When an O vacancy holding one H in amorphous InGaZnO4 of low density (5.53 g/cm³) (charge 0, with H bonded to Ga at 1.61 Å, In at 1.96 Å, and 2.59 Å from the nearest O) is calculated with r2SCAN (remark: a learned potential made the glass), the Bader charge of H is -0.46 e.